Simulation summary

crystal, space group, system, theory, remark, result
monoclinic LaSbO3, "P2_1/m, no. 11", -, DFT (PBE), doubtful, hole eff. mass (directional harmonic avg.) 1.941 m_0
trigonal PbCd5SeTe5, "P3m1, no. 156", -, DFT-LDA, -, hole eff. mass (directional harmonic avg.) 0.279 m_0
o-hafnium oxide, "Pca2_1, no. 29", pressure: 10 GPa, DFT (PBEsol), -, hole eff. mass (directional harmonic avg.) 1.931 m_0
Ti2Si3C5, R3m, +0.8% uniaxial strain along [1-100], r2SCAN meta-GGA, doubtful, hole eff. mass (directional harmonic avg.) 0.757 m_0
Sr4ZrO6, R-3c, -, DFT (PBEsol), doubtful, hole eff. mass (directional harmonic avg.) 1.426 m_0
layered lithium cobalt oxide, -, under biaxial strain of -1% in the (11-20) plane, DFT (PBEsol), doubtful, hole eff. mass (directional harmonic avg.) 3.876 m_0
orthorhombic Sr2HfZrO6, "Pmm2, no. 25", pressure: 12 GPa, DFT (PBEsol), doubtful, hole eff. mass (directional harmonic avg.) 1.239 m_0
cubic Sr2ZrGeO6, "Fm-3m, no. 225", -, r2SCAN meta-GGA, doubtful, hole eff. mass (directional harmonic avg.) 1.190 m_0
SnGe2C3, Cm, -, DFT (PBEsol), -, hole eff. mass (directional harmonic avg.) 0.318 m_0; isotropic shear modulus μ (Hill approximation) 121.6 GPa; Young's modulus E in the Hill approximation 292.4 GPa; highest Γ-point phonon frequency of the simulation cell 748.8 1/cm; ΔE relative to the Imm2 configuration 20.43 meV/atom
trigonal WMoSe2Te2, "P3m1, no. 156", under biaxial strain of -2% in the (0001) plane, rev-vdW-DF2, -, hole eff. mass (directional harmonic avg.) 1.689 m_0; mean biaxial stress (tension positive) -3.914 GPa
spinel CdRh2O4, -, -, DFT (PBE), -, hole eff. mass (directional harmonic avg.) 2.558 m_0
rhombohedral Li16Sb2N8O, "R-3, no. 148", pressure: 3 GPa, PBE+D3, -, hole eff. mass (directional harmonic avg.) 0.853 m_0
hexagonal LiO, P63/mmc, -, DFT (PBE), doubtful, hole eff. mass (directional harmonic avg.) 2.711 m_0
Mg2HfTiO6, P4/mmm, -, DFT-LDA, doubtful, hole eff. mass (directional harmonic avg.) 1.700 m_0
monoclinic CuAlCl2Br2, "Cm, no. 8", -2% axial strain in the [010] direction, PBE+D3(BJ), doubtful, hole eff. mass (directional harmonic avg.) 2.587 m_0
monoclinic Tl3Cu5O4, "Cm, no. 8", -, DFT (PBEsol), doubtful: the gap is so narrow that the bands may be inverted, hole eff. mass (directional harmonic avg.) 0.486 m_0